PBEsol gives BaNiTe2O8 in R-3 (ferromagnetic alignment) an a of 5.150 Å, a density of 5.676 g/cm³ and an avg. NN distance r_NN of 1.964 Å.

r2SCAN gives Mn2Pd3Ni in C2/m (uniaxially strained by -1.6% along [010]) an a of 8.303 Å, a b lattice parameter of 3.932 Å, a cell parameter along the c axis of 5.364 Å, a density of 9.517 g/cm³, an avg. NN distance r_NN of 2.646 Å and a distance from manganese to the closest atom in its first coordination shell of 2.641 Å.

LDA gives Ba2SrO3 in C2/m (ordered variant in C2) a heat of formation of -3.05 eV atom⁻¹.

HSE06 gives Mn2IrRh2PtAl2 in P-4m2 (P-4m2 order with 33% unlike pairs) a magnetization M of 1.18 μB per atom.